Relaxed structures from a DFT study of Co on In's site in InAlP2 (P-4m2)

They can include metastable forms and reference structures, such as a clean host or a free molecule. Learned potentials proposed many of the starting structures, and made any amorphous part.

A periodic cell (Al12CoIn11P24, charge +2), relaxed in HSE06:
48
Lattice="-4.0164 -8.0328 -5.6938 4.0164 -8.0328 5.6938 -8.0328 4.0164 5.6938" pbc="T T T"
Co -4.016 -8.033 -5.685
Al -2.015 -10.006 -2.85
Al -6.014 -6.052 -2.847
Al -2.02 -6.06 -2.849
P -1.99 -12.034 -1.556
P -2.036 -4.033 -1.558
P -6.046 -8.034 -1.526
P -2 -8.035 -1.519
P -6.099 -4.039 -1.539
In -4.027 -8.043 -0.017
In -8.151 -4.024 0.006
In -4.057 -4.022 -0.034
P -0.009 -14.243 1.488
P -8.052 -6.027 1.541
P -8.058 -2.008 1.527
P -0.003 -1.823 1.486
P -4.015 -10.059 1.614
P 0.024 -10.079 1.566
P -4.006 -6.029 1.595
P 0.044 -5.988 1.556
P -4.021 -2.008 1.573
Al -6.05 -6.021 2.846
Al -1.956 -6.01 2.845
Al -6.063 -2.016 2.836
Al -1.988 -1.976 2.837
Al -1.974 -10.055 2.864
Al -6.074 -10.047 2.852
P -5.998 -8.039 4.136
P -1.929 -8.028 4.145
P -6.032 -4.015 4.135
P -1.994 -3.992 4.13
P -6.046 0.003 4.121
P -6.248 -12.057 4.185
P 2.224 -8.034 4.184
In -8.005 -8.098 5.678
In -3.976 -8.044 5.667
In 0.118 -8.028 5.675
In -8.018 -4.022 5.709
In -4.021 -4.006 5.66
In 0.013 -4.011 5.652
In -4.054 0.014 5.679
In -8.043 0.069 5.674
P -4.02 -6.027 7.186
P -4.004 -1.998 7.2
P -0.012 -6.007 7.284
Al -5.979 -6.043 8.537
Al -2.075 -6.025 8.526
Al -5.962 -1.994 8.538

A periodic cell (Al12CoIn11P24, charge +1, net moment 1 μB), relaxed in HSE06:
48
Lattice="-4.0164 -8.0328 -5.6938 4.0164 -8.0328 5.6938 -8.0328 4.0164 5.6938" pbc="T T T"
Co -4.015 -8.033 -5.689
Al -2.013 -10.001 -2.839
Al -6.043 -6.053 -2.845
Al -2.016 -6.061 -2.845
P -2 -12.037 -1.554
P -6.086 -4.038 -1.551
P -2.054 -4.031 -1.554
P -6.033 -8.026 -1.524
P -2.008 -8.032 -1.507
In -4 -12.042 0.006
In -4.027 -8.047 0.034
In -8.133 -4.021 0.007
In -4.061 -4.02 0.012
In -0.021 -3.947 -0.027
P -0.011 -14.243 1.498
P -8.058 -6.023 1.547
P -8.053 -2.009 1.536
P -4.01 -2.005 1.546
P -0.009 -1.822 1.496
P -4.02 -10.062 1.585
P 0.027 -10.084 1.567
P -4.01 -6.027 1.56
P 0.048 -5.983 1.558
Al -6.061 -10.046 2.843
Al -6.029 -6.016 2.837
Al -1.978 -6.011 2.836
Al -6.036 -2.012 2.833
Al -1.996 -10.057 2.855
Al -2.01 -1.974 2.855
P -6.004 -8.038 4.127
P -1.92 -8.03 4.126
P -6.035 -4.013 4.138
P -1.971 -4.003 4.124
P -6.055 0.007 4.121
P -6.241 -12.06 4.174
P 2.215 -8.04 4.185
In -8.007 -8.099 5.67
In -3.967 -8.056 5.655
In 0.099 -8.028 5.713
In -8.02 -4.019 5.709
In -4.003 -4.003 5.654
In -4.049 0.019 5.676
P -4.019 -6.037 7.174
P -0.015 -6.012 7.249
P -4.01 -1.993 7.2
Al -5.972 -6.046 8.534
Al -2.063 -6.027 8.517
Al -5.961 -1.996 8.544

A periodic cell (Al12CoIn11P24, net moment 2 μB), relaxed in HSE06:
48
Lattice="-4.0164 -8.0328 -5.6938 4.0164 -8.0328 5.6938 -8.0328 4.0164 5.6938" pbc="T T T"
Al -6.033 -6.054 -2.86
P -2.014 -12.05 -1.573
P -6.03 -4.035 -1.565
P -2.034 -4.019 -1.573
P -6.04 -8.032 -1.527
P -2 -8.027 -1.522
In -4.003 -12.048 0.003
In -4.023 -8.043 0.016
In -8.086 -4.026 -0.046
In -4.03 -4.014 0.002
P -0.006 -14.241 1.495
P 0.014 -10.085 1.548
P -8.035 -6.007 1.549
P -4.02 -6.026 1.548
P 0.018 -5.98 1.544
P -8.033 -2.026 1.532
P -4.017 -1.996 1.539
P -0.004 -1.824 1.499
P -4.026 -10.051 1.562
Al -2.006 -10.052 2.842
Al -10.04 -5.989 2.841
Al -2.002 -6.018 2.838
Al -10.041 -2.038 2.829
Al -6.03 -2.005 2.835
Al -2.01 -1.977 2.839
Al -6.038 -10.082 2.872
Al -6.029 -6.025 2.851
P -6.01 -8.047 4.138
P -1.984 -8.033 4.131
P -6.027 -4.01 4.143
P -1.987 -4.003 4.128
P -6.03 0.01 4.137
P -6.158 -12.055 4.218
P 2.132 -8.038 4.217
In -8.027 -8.108 5.663
In -3.996 -8.038 5.691
In 0.053 -8.028 5.665
In -8.02 -4.019 5.705
In -4.005 -4.012 5.681
In -4.037 0.008 5.709
In -8.047 0.079 5.66
P -4.007 -6.023 7.227
P -0.012 -6.027 7.234
P -4.013 -2.01 7.234
Al -6.002 -5.997 8.552
Al -2.017 -5.989 8.557
Al -6.002 -2.043 8.557
Co -4.02 -4.017 11.359

A periodic cell (Al12CoIn11P24, charge -1, net moment 3 μB), relaxed in HSE06 with forces of up to 0.11 eV/Å left:
48
Lattice="-4.0164 -8.0328 -5.6938 4.0164 -8.0328 5.6938 -8.0328 4.0164 5.6938" pbc="T T T"
Al -2.048 -10.035 -2.879
Al -5.991 -6.037 -2.885
Al -2.051 -6.034 -2.887
P -2.001 -12.047 -1.559
P -6.029 -8.036 -1.554
P -2.013 -8.033 -1.551
P -6.039 -4.031 -1.561
P -2.016 -4.024 -1.563
In -4.005 -12.051 -0.001
In 0.011 -12.097 0.02
In -4.024 -8.044 0.001
In -8.095 -4.025 -0.044
In -4.025 -4.009 -0.01
In -0.008 -3.966 0.021
Co 0 -0.001 0.004
P -0.007 -14.185 1.453
P -8.042 -6.018 1.54
P -4.019 -6.024 1.542
P 0.014 -6.019 1.549
P -8.041 -2.023 1.533
P -4.013 -2.007 1.548
P 0.001 -1.878 1.454
P -4.02 -10.048 1.564
P 0.012 -10.048 1.553
Al -6.033 -6.031 2.843
Al -1.999 -6.024 2.841
Al -6.032 -2.002 2.835
Al -1.965 -1.998 2.808
Al -6.039 -10.082 2.877
Al -1.998 -10.044 2.852
Al 2.022 -10.003 2.882
Al 2.025 -6.062 2.878
P -6.015 -8.04 4.14
P -1.985 -8.028 4.147
P -6.021 -4.015 4.136
P -1.997 -4.007 4.13
P -6.038 0.004 4.14
P -6.169 -12.05 4.223
P 2.143 -8.03 4.231
In -4.004 -8.034 5.695
In 0.064 -8.031 5.677
In -8.032 -4.018 5.693
In -4.007 -4.012 5.687
In -4.024 0.005 5.686
P -4.012 -6.021 7.238
P -0.005 -6.021 7.244
P -4.014 -2.003 7.233
Al -2.015 -5.986 8.569

A periodic cell (Al12CoIn11P24, charge -2, net moment 2 μB), relaxed in HSE06:
48
Lattice="-4.0164 -8.0328 -5.6938 4.0164 -8.0328 5.6938 -8.0328 4.0164 5.6938" pbc="T T T"
Al -2.069 -10.042 -2.886
Al -5.942 -6.022 -2.898
Al -2.066 -6.02 -2.886
P -1.987 -12.057 -1.565
P -6.022 -8.029 -1.558
P -2.008 -8.032 -1.556
P -6.033 -4.023 -1.551
P -1.994 -4.008 -1.558
In -8.124 -4.021 -0.063
In -0.003 -12.15 0.049
In -3.984 -12.072 -0.001
In -4.015 -8.047 -0.002
In -0.012 -8.032 0.004
In -4.01 -3.998 -0.014
In -0.005 -3.91 0.048
P 0.021 -14.234 1.455
P 0.009 -10.061 1.531
P -8.044 -6.014 1.542
P -4.014 -6.022 1.544
P 0.005 -6.002 1.53
P -8.038 -2.025 1.541
P 0.017 -1.826 1.453
P -4.025 -10.056 1.558
P -3.998 -1.995 1.551
Al -1.994 -10.049 2.839
Al -6.036 -6.037 2.843
Al -1.993 -6.034 2.844
Al -6.024 -1.995 2.837
Al -1.924 -2 2.799
Al -6.037 -10.121 2.9
Al 2.01 -9.992 2.876
Al 2.006 -6.075 2.875
P -6.034 -8.05 4.142
P -6.025 -4.016 4.142
P -1.988 -4.013 4.133
P -6.038 0.013 4.142
P -1.994 -8.04 4.154
P 2.123 -8.034 4.183
P -6.211 -12.052 4.259
In -4.019 -8.035 5.698
In 0.084 -8.023 5.66
Co 3.92 -8.026 5.671
In -4.001 -4.015 5.692
In -4.018 0.004 5.687
P -4.009 -6.021 7.243
P -4.017 -2.006 7.24
P 0.01 -6.034 7.258
Al -2.003 -5.951 8.591

A periodic cell (Al12CoIn11P24, charge -4), relaxed in HSE06:
48
Lattice="-4.0164 -8.0328 -5.6938 4.0164 -8.0328 5.6938 -8.0328 4.0164 5.6938" pbc="T T T"
Al -2.128 -10.049 -2.924
Al -5.894 -6.022 -2.943
Al -2.123 -6.013 -2.934
P -1.974 -12.069 -1.574
P -6.024 -8.029 -1.572
P -2.014 -8.029 -1.584
P -6.004 -4.021 -1.563
P -1.963 -3.992 -1.575
In -8.172 -4.016 -0.145
In -4.015 -8.059 -0.018
In -0.028 -8.031 0.002
Co -12.025 -4.018 0.007
In -3.98 -3.981 -0.029
In -0.02 -12.174 0.116
In -0.015 -3.883 0.113
P 0.008 -14.36 1.357
P 0.005 -1.699 1.363
P -8.07 -5.992 1.526
P -4.029 -6.022 1.533
P -8.063 -2.046 1.53
P -3.996 -1.975 1.545
P -4.026 -10.064 1.558
P 0.022 -10.022 1.564
P 0.005 -6.034 1.563
Al -1.992 -10.038 2.846
Al -2.006 -6.052 2.85
Al -6.063 -6.048 2.834
Al -6.037 -1.983 2.817
Al -1.887 -1.99 2.752
Al -6.051 -10.165 2.93
Al 2.012 -6.15 2.948
Al 2.022 -9.907 2.955
P -6.076 -8.059 4.141
P -6.031 -4.015 4.13
P -1.991 -4.017 4.123
P -6.061 0.019 4.142
P -2.016 -8.041 4.176
P -6.351 -12.063 4.314
P 2.348 -8.024 4.351
In 0.162 -8.011 5.598
In -4.053 -8.035 5.705
In 0.044 -4.055 5.687
In -3.999 -4.024 5.699
In -4.028 0.004 5.683
P -4.029 -2.011 7.247
P -4.02 -6.023 7.263
P 0.024 -6.048 7.26
Al -1.999 -5.918 8.61

A periodic cell (Al12CoIn11P24, charge -4, net moment 2 μB), relaxed in HSE06 with forces of up to 0.13 eV/Å left:
48
Lattice="-4.0164 -8.0328 -5.6938 4.0164 -8.0328 5.6938 -8.0328 4.0164 5.6938" pbc="T T T"
Al -2.087 -10.036 -2.884
Al -5.967 -6.025 -2.895
Al -2.082 -6.024 -2.889
P -1.998 -12.057 -1.57
P -6.04 -8.027 -1.56
P -2.012 -8.027 -1.557
P -6.041 -4.026 -1.556
P -2.009 -4.008 -1.56
In -8.116 -4.017 -0.054
In -4.026 -8.036 -0.009
In -0.01 -8.032 0.01
In -4.018 -4 -0.004
In -0.013 -12.15 0.055
In -0.022 -3.916 0.064
P -0.01 -14.25 1.45
P 0.02 -10.06 1.55
P -4.013 -10.043 1.544
P -8.064 -6.01 1.546
P -8.055 -2.022 1.543
P -0.019 -1.816 1.46
P -4.024 -6.022 1.556
P 0.021 -6.008 1.557
P -4.025 -1.991 1.557
Al -1.999 -10.046 2.841
Al -6.051 -6.037 2.843
Al -1.998 -6.032 2.845
Al -6.044 -1.993 2.844
Al -1.959 -2.001 2.805
Al -6.02 -10.084 2.86
Al 2.016 -9.967 2.903
Al 2.017 -6.105 2.908
P -6.039 -8.047 4.138
P -1.991 -8.039 4.149
P -6.028 -4.017 4.136
P -1.998 -4.01 4.127
P -6.052 0.016 4.145
P -6.128 -12.051 4.156
P 2.199 -8.039 4.273
Co -7.927 -12.055 5.645
In 0.097 -8.03 5.644
In -4.017 -8.036 5.691
In -4.003 -4.013 5.692
In 0.02 -4.037 5.69
In -4.03 0.005 5.694
P -4.022 -6.021 7.244
P 0.004 -6.046 7.243
P -4.023 -2.009 7.249
Al -2 -5.986 8.548

A periodic cell (Al12CoIn11P24, charge -3, net moment 1 μB), relaxed in HSE06 with forces of up to 0.13 eV/Å left:
48
Lattice="-4.0164 -8.0328 -5.6938 4.0164 -8.0328 5.6938 -8.0328 4.0164 5.6938" pbc="T T T"
Al -2.071 -10.053 -2.882
Al -5.941 -6.035 -2.898
Al -2.067 -6.025 -2.884
P -1.989 -12.066 -1.563
P -6.027 -8.036 -1.559
P -2.011 -8.039 -1.555
P -6.031 -4.034 -1.56
P -1.994 -4.013 -1.561
In -8.113 -4.026 -0.063
In -4.021 -8.052 -0.001
In -0.01 -8.039 0.004
In -4.012 -4.006 -0.014
In 0 -12.159 0.051
In -0.005 -3.916 0.052
P 0.022 -14.246 1.457
P 0.009 -10.067 1.533
P -8.044 -6.016 1.549
P -4.016 -6.027 1.548
P 0.005 -6.009 1.533
P -8.039 -2.031 1.546
P 0.017 -1.829 1.458
P -4.021 -10.062 1.56
P -3.999 -2.002 1.552
Al -1.994 -10.054 2.844
Al -6.035 -6.042 2.847
Al -1.995 -6.039 2.847
Al -6.023 -2.001 2.837
Al -1.927 -2 2.798
Al -6.029 -10.125 2.899
Al 2.006 -9.999 2.873
Al 2.001 -6.08 2.872
P -6.033 -8.057 4.14
P -6.019 -4.019 4.141
P -1.997 -4.015 4.125
P -6.038 0.009 4.14
P -1.992 -8.044 4.153
P 2.116 -8.039 4.178
P -6.201 -12.06 4.254
In -4.017 -8.043 5.696
In 0.088 -8.028 5.664
Co 3.936 -8.039 5.657
In -3.999 -4.021 5.696
In 0.021 -4.04 5.688
In -4.02 0 5.692
P -4.008 -6.03 7.248
P -4.015 -2.011 7.248
P 0.014 -6.036 7.257
Al -1.997 -5.959 8.586

A periodic cell (Al12CoIn11P24, net moment 4 μB), relaxed in HSE06 with forces of up to 0.11 eV/Å left:
48
Lattice="-4.0164 -8.0328 -5.6938 4.0164 -8.0328 5.6938 -8.0328 4.0164 5.6938" pbc="T T T"
Al -6.024 -6.048 -2.871
P -2.014 -12.034 -1.558
P -6.028 -8.037 -1.551
P -6.068 -4.034 -1.563
P -2.034 -4.033 -1.562
P -2.01 -8.037 -1.538
In -4.017 -12.04 0.003
In -4.026 -8.046 0.007
In -8.111 -4.026 -0.023
In -4.045 -4.025 -0.009
In -0.007 -3.959 -0.011
Co 0 -0.002 0
P -0.007 -14.22 1.471
P -8.034 -6.025 1.538
P -4.011 -6.031 1.546
P 0.021 -5.998 1.547
P -8.036 -2.018 1.531
P -4.018 -2.013 1.536
P -0.004 -1.848 1.468
P 0.009 -10.067 1.554
P -4.025 -10.046 1.57
Al -10.051 -6.003 2.823
Al -6.023 -6.023 2.841
Al -1.993 -6.02 2.842
Al -10.054 -2.035 2.822
Al -6.028 -2.013 2.835
Al -1.998 -1.99 2.82
Al -6.044 -10.05 2.871
Al -2.005 -10.044 2.853
P -6.007 -8.027 4.146
P -1.951 -8.027 4.148
P -6.016 -4.016 4.142
P -1.995 -4.003 4.125
P -6.029 -0.005 4.135
P -6.21 -12.05 4.208
P 2.185 -8.033 4.215
In -8.024 -8.09 5.689
In -3.986 -8.034 5.691
In 0.08 -8.022 5.701
In -8.024 -4.018 5.694
In -4.001 -4.005 5.684
In -4.021 0.001 5.687
P -4.017 -6.02 7.226
P -4.01 -2.001 7.235
P -0.019 -6.009 7.25
Al -6.003 -6.018 8.557
Al -2.038 -6.013 8.557
Al -5.995 -2.014 8.56

A periodic cell (Al12CoIn11P24, charge +1, net moment 3 μB), relaxed in HSE06:
48
Lattice="-4.0164 -8.0328 -5.6938 4.0164 -8.0328 5.6938 -8.0328 4.0164 5.6938" pbc="T T T"
Al -6.055 -6.062 -2.843
P -2.018 -12.042 -1.563
P -6.058 -4.04 -1.557
P -2.051 -4.028 -1.569
P -6.042 -8.034 -1.521
P -2.004 -8.032 -1.506
In -4.011 -12.04 0.008
In -4.03 -8.039 0.027
In -8.108 -4.026 -0.016
In -4.05 -4.023 0.008
P -0.008 -14.276 1.501
P -8.035 -6.016 1.549
P -8.038 -2.017 1.53
P -4.022 -2.004 1.537
P -0.005 -1.787 1.503
P -4.024 -10.05 1.57
P 0.014 -10.092 1.56
P -4.015 -6.026 1.558
P 0.027 -5.977 1.554
Al -10.022 -5.979 2.849
Al -6.024 -6.02 2.85
Al -1.998 -6.01 2.842
Al -10.026 -2.052 2.842
Al -6.035 -2.009 2.834
Al -2.03 -1.969 2.846
Al -6.047 -10.059 2.854
Al -2.01 -10.057 2.852
P -5.994 -8.046 4.136
P -1.947 -8.031 4.125
P -6.022 -4.009 4.141
P -1.98 -3.994 4.124
P -6.036 0.01 4.13
P -6.202 -12.057 4.203
P 2.172 -8.037 4.205
In -8.014 -8.097 5.641
In -8.051 0.067 5.639
In -3.971 -8.043 5.676
In 0.068 -8.029 5.694
In -8.01 -4.021 5.7
In -4.001 -4.009 5.67
In -4.043 0.011 5.701
P -4.01 -6.029 7.208
P -0.013 -6.019 7.238
P -4.007 -2.005 7.221
Al -5.987 -6.028 8.536
Al -2.037 -6.013 8.535
Al -5.979 -2.012 8.541
Co -4.022 -4.012 11.366

A periodic cell (Al12CoIn11P24, charge +2), relaxed in DD-RSH-CAM with forces of up to 0.16 eV/Å left:
48
Lattice="-4.0164 -8.0328 -5.6938 4.0164 -8.0328 5.6938 -8.0328 4.0164 5.6938" pbc="T T T"
Al -2.017 -6.078 -2.856
Al -6.053 -6.064 -2.843
P -2.017 -12.026 -1.585
P -6.061 -4.043 -1.565
P -2.045 -4.045 -1.578
P -2.018 -8.052 -1.519
P -6.035 -8.037 -1.534
In -4.008 -12.032 0.009
In -4.039 -8.05 0.036
In -8.095 -4.027 -0.01
In -4.044 -4.036 -0.005
P 0.047 -1.772 1.418
P -0.049 -14.269 1.458
P -8.009 -6.027 1.549
P 0.039 -5.973 1.547
P -8.049 -2.032 1.541
P -4.003 -2.019 1.532
P -4.05 -10.067 1.616
P 0.012 -10.082 1.575
P -3.987 -6.029 1.568
Al -9.998 -5.975 2.825
Al -5.99 -6.011 2.845
Al -1.964 -5.994 2.839
Al -6.015 -2.014 2.835
Al -1.976 -1.945 2.802
Al -6.094 -10.062 2.888
Al -2.015 -10.061 2.858
P -5.999 -8.036 4.136
P -1.94 -8.022 4.113
P -6.033 -4.011 4.131
P -1.965 -3.967 4.091
P -6.028 -0.01 4.116
P 2.18 -8.018 4.21
P -6.258 -12.103 4.265
In -3.988 -4 5.648
In -8.017 -8.094 5.67
In -3.968 -8.042 5.697
In 0.045 -8.017 5.742
Co 3.958 -8.016 5.692
In -8.015 -4.014 5.708
In -4.037 0.003 5.685
In -8.038 0.066 5.651
P -4.015 -6.011 7.213
P -4.018 -2.008 7.23
P -0.03 -5.997 7.262
Al -5.994 -6.058 8.537
Al -5.991 -1.991 8.535
Al -2.065 -6.035 8.559

A periodic cell (Al12CoIn11P24, charge +2), relaxed in DD-RSH-CAM:
48
Lattice="-4.0164 -8.0328 -5.6938 4.0164 -8.0328 5.6938 -8.0328 4.0164 5.6938" pbc="T T T"
Co -4.014 -8.032 -5.687
Al -2.014 -10.019 -2.837
Al -6.025 -6.039 -2.839
Al -2.02 -6.046 -2.835
P -1.989 -12.043 -1.559
P -2.035 -4.026 -1.553
P -6.041 -8.029 -1.534
P -2.007 -8.035 -1.527
P -6.085 -4.031 -1.538
In -4.027 -8.035 -0.006
In -8.127 -4.021 0.005
In -4.049 -4.014 -0.006
P -0.006 -14.164 1.545
P -8.057 -2.004 1.543
P -0.005 -1.902 1.541
P -4.001 -10.053 1.59
P 0.019 -10.069 1.563
P -8.052 -6.03 1.553
P -4.006 -6.024 1.587
P 0.031 -5.997 1.561
P -4.021 -2.004 1.579
Al -6.043 -10.046 2.829
Al -6.036 -6.021 2.84
Al -1.972 -6.009 2.847
Al -6.052 -2.01 2.838
Al -1.982 -10.058 2.857
Al -2 -1.988 2.853
P -6.163 -12.056 4.129
P -6.008 -8.043 4.121
P -1.944 -8.033 4.129
P 2.134 -8.037 4.126
P -6.03 -4.015 4.129
P -1.994 -4.002 4.138
P -6.047 0.01 4.119
In -8.007 -8.086 5.675
In -3.983 -8.046 5.657
In 0.09 -8.036 5.685
In -8.022 -4.016 5.692
In -4.018 -4.01 5.662
In 0.017 -4.016 5.671
In -4.048 0.013 5.67
In -8.044 0.054 5.673
P -4.021 -6.033 7.202
P -4.007 -1.998 7.217
P -0.001 -6.021 7.266
Al -5.994 -6.046 8.534
Al -2.047 -6.026 8.51
Al -5.98 -1.993 8.534

A periodic cell (Al12CoIn11P24, charge +1, net moment 1 μB), relaxed in DD-RSH-CAM:
48
Lattice="-4.0164 -8.0328 -5.6938 4.0164 -8.0328 5.6938 -8.0328 4.0164 5.6938" pbc="T T T"
Co -4.015 -8.032 -5.689
Al -2.005 -10.025 -2.837
Al -6.037 -6.041 -2.833
Al -2.016 -6.041 -2.836
P -2 -12.054 -1.556
P -2.042 -4.017 -1.552
P -6.037 -8.034 -1.54
P -2.015 -8.035 -1.528
P -6.075 -4.029 -1.545
In -4.004 -12.052 0.004
In -4.032 -8.03 0.017
In -8.117 -4.021 0.014
In -4.049 -4.017 0.019
P -0.009 -14.157 1.546
P -8.059 -2.003 1.539
P -0.004 -1.906 1.547
P 0.009 -10.069 1.565
P -4.006 -10.048 1.558
P -8.047 -6.027 1.555
P -4.009 -6.023 1.567
P 0.022 -6.001 1.562
P -4.025 -2.004 1.556
Al -6.032 -10.052 2.827
Al -6.025 -6.023 2.842
Al -6.047 -2.006 2.835
Al -2.006 -10.057 2.857
Al -1.991 -6.003 2.853
Al -2.016 -1.99 2.851
P -6.159 -12.055 4.129
P -6 -8.048 4.116
P -1.942 -8.032 4.119
P 2.126 -8.035 4.136
P -6.022 -4.013 4.122
P -1.989 -3.999 4.136
P -6.039 0.009 4.116
In -8.004 -8.084 5.665
In -3.978 -8.041 5.665
In 0.078 -8.035 5.708
In -8.017 -4.019 5.682
In -4.013 -4.014 5.67
In -4.04 0.015 5.683
In -8.04 0.053 5.668
P -4.016 -6.032 7.209
P 0.003 -6.026 7.249
P -4.003 -2.002 7.213
Al -5.993 -6.037 8.53
Al -2.033 -6.024 8.516
Al -5.977 -2.003 8.526

A periodic cell (Al12CoIn11P24, net moment 2 μB), relaxed in DD-RSH-CAM:
48
Lattice="-4.0164 -8.0328 -5.6938 4.0164 -8.0328 5.6938 -8.0328 4.0164 5.6938" pbc="T T T"
Al -6.027 -6.043 -2.852
P -2.015 -12.056 -1.572
P -6.034 -4.03 -1.563
P -2.024 -4.01 -1.569
P -6.038 -8.031 -1.537
P -2.01 -8.032 -1.539
In -4.024 -8.033 0.013
In -8.082 -4.016 -0.036
In -4.028 -4.011 0.001
P 0.003 -14.171 1.54
P 0.006 -10.073 1.547
P -8.034 -2.015 1.545
P -4.022 -1.997 1.548
P -0.004 -1.899 1.544
P -4.019 -10.049 1.552
P -8.035 -6.012 1.551
P -4.018 -6.017 1.556
P 0.008 -5.989 1.553
Al -2.012 -10.054 2.843
Al -10.036 -6.007 2.842
Al -6.029 -6.028 2.846
Al -2.009 -6.021 2.847
Al -10.036 -2.022 2.842
Al -6.03 -2.002 2.841
Al -2.017 -1.986 2.845
Al -6.023 -10.085 2.861
P -6.014 -8.05 4.125
P -1.988 -8.038 4.128
P -6.016 -4.014 4.134
P -1.998 -4.005 4.127
P -6.021 0.018 4.124
P -6.118 -12.054 4.181
P 2.095 -8.038 4.173
In -8.028 -8.096 5.661
In -4.003 -8.035 5.689
In 0.05 -8.031 5.663
In -8.022 -4.015 5.689
In -4.006 -4.014 5.692
In 0.005 -4.025 5.697
In -4.032 0.001 5.71
In -8.035 0.061 5.659
P -4.014 -6.026 7.238
P 0 -6.035 7.242
P -4.012 -2.011 7.249
Al -6.014 -5.997 8.545
Al -2.007 -5.985 8.544
Al -6.011 -2.041 8.551
Co -4.019 -4.018 11.349

A periodic cell (Al12CoIn11P24, charge -1, net moment 3 μB), relaxed in DD-RSH-CAM:
48
Lattice="-4.0164 -8.0328 -5.6938 4.0164 -8.0328 5.6938 -8.0328 4.0164 5.6938" pbc="T T T"
Co -4.014 -8.035 -5.692
Al -2.044 -10.047 -2.877
Al -5.988 -6.019 -2.877
Al -2.044 -6.021 -2.868
P -1.994 -12.048 -1.566
P -6.027 -8.029 -1.566
P -2.009 -8.037 -1.57
P -6.038 -4.018 -1.556
P -1.998 -4.015 -1.562
In -3.996 -12.066 -0.001
In -0.003 -12.105 0.028
In -4.015 -8.034 -0.008
In -0.013 -8.031 0.004
In -8.087 -4.012 -0.035
In -4.014 -4.008 -0.012
In -0.003 -3.962 0.024
P 0.003 -14.15 1.504
P 0.008 -10.053 1.544
P -4.023 -10.045 1.549
P -8.04 -6.017 1.545
P 0.009 -6.009 1.547
P -4.015 -1.998 1.546
P -0.005 -1.918 1.504
P -4.011 -6.02 1.552
P -8.039 -2.013 1.553
Al -2.003 -10.046 2.836
Al -6.03 -6.03 2.84
Al -1.994 -6.031 2.848
Al -6.026 -2.005 2.84
Al -1.978 -2.006 2.82
Al -6.027 -10.074 2.869
Al 2.007 -10.01 2.87
Al 2.009 -6.058 2.874
P -6.036 -8.036 4.136
P -1.995 -8.042 4.142
P -6.031 -4.019 4.138
P -1.998 -4.013 4.132
P -6.036 0.005 4.131
P -6.12 -12.05 4.179
P 2.107 -8.035 4.18
In -4.016 -8.036 5.691
In 0.063 -8.025 5.663
In -4.01 -4.016 5.693
In -4.022 -0.001 5.688
P -4.021 -6.027 7.245
P 0.001 -6.036 7.256
P -4.019 -2.007 7.25
Al -2.011 -5.991 8.556

A periodic cell (Al12CoIn11P24, charge -2, net moment 2 μB), relaxed in DD-RSH-CAM with forces of up to 0.18 eV/Å left:
48
Lattice="-4.0164 -8.0328 -5.6938 4.0164 -8.0328 5.6938 -8.0328 4.0164 5.6938" pbc="T T T"
Al -2.048 -10.05 -2.868
Al -5.98 -6.024 -2.871
Al -2.048 -6.016 -2.87
P -1.993 -12.061 -1.561
P -6.029 -8.035 -1.56
P -2.012 -8.033 -1.565
P -6.035 -4.023 -1.551
P -2.006 -4.005 -1.56
In -4.001 -12.06 -0.003
In 0.004 -12.101 0.027
In -4.02 -8.038 -0.006
In -0.005 -8.033 -0.006
In -8.093 -4.015 -0.039
In -4.018 -4.007 -0.004
In -0.005 -3.964 0.028
P 0.002 -14.151 1.503
P -8.046 -6.013 1.547
P 0.005 -6.022 1.548
P -8.043 -2.02 1.548
P 0.002 -1.915 1.506
P -4.015 -10.044 1.55
P 0.004 -10.043 1.55
P -4.02 -6.026 1.552
P -4.012 -2.001 1.558
Al -2.005 -10.047 2.849
Al -6.037 -6.032 2.842
Al -2.004 -6.023 2.845
Al -6.031 -1.998 2.842
Al -1.965 -2.008 2.821
Al -6.022 -10.084 2.864
Al 2.014 -10.002 2.865
Al 2.013 -6.064 2.863
P -6.027 -8.043 4.132
P -1.991 -8.032 4.138
P -6.02 -4.017 4.131
P -2.003 -4.012 4.137
P -6.036 0.011 4.135
P -6.123 -12.053 4.173
P 2.099 -8.032 4.18
In -4.011 -8.041 5.688
In 0.057 -8.03 5.671
Co 3.993 -8.033 5.684
In -4.011 -4.016 5.694
In -4.021 0.006 5.689
P -4.013 -6.03 7.239
P 0.012 -6.03 7.249
P -4.012 -2.003 7.241
Al -2 -5.987 8.551

A periodic cell (Al12CoIn11P24, charge -4), relaxed in DD-RSH-CAM:
48
Lattice="-4.0164 -8.0328 -5.6938 4.0164 -8.0328 5.6938 -8.0328 4.0164 5.6938" pbc="T T T"
Al -2.084 -10.043 -2.871
Al -5.952 -6.036 -2.904
Al -2.082 -6.014 -2.889
P -1.979 -12.058 -1.569
P -6.045 -8.032 -1.564
P -2.011 -8.024 -1.567
P -6.048 -4.041 -1.572
P -2.017 -4.003 -1.556
In -8.143 -4.003 -0.075
In 0.011 -12.156 0.049
In -4.025 -8.033 -0.016
In -0.012 -8.031 0.008
Co -11.959 -4.1 -0.005
In -4.035 -4.004 -0.003
In -0.027 -3.922 0.062
P 0.01 -14.252 1.446
P 0.017 -10.062 1.545
P -4.008 -10.046 1.537
P -8.072 -5.991 1.545
P -8.057 -2.015 1.542
P -0.042 -1.867 1.52
P -4.022 -6.024 1.56
P 0.031 -6.015 1.57
P -4.029 -1.992 1.563
Al -1.998 -10.056 2.835
Al -6.053 -6.023 2.836
Al -1.992 -6.035 2.847
Al -6.047 -1.979 2.843
Al -1.985 -2.024 2.833
Al -6.006 -10.07 2.854
Al 2.015 -9.973 2.894
Al 2.03 -6.099 2.902
P -6.028 -8.031 4.124
P -1.965 -8.046 4.14
P -6.034 -4.005 4.127
P -2.003 -4.025 4.143
P -6.059 0.036 4.136
P -6.175 -12.016 4.155
P 2.212 -8.042 4.245
In 0.124 -8.028 5.649
In -4.002 -8.032 5.679
In -4.014 -4.007 5.699
In 0.032 -4.044 5.688
In -4.04 0.021 5.691
P -4.022 -6.023 7.241
P -4.011 -1.991 7.247
P 0.008 -6.042 7.258
Al -2.011 -5.954 8.554
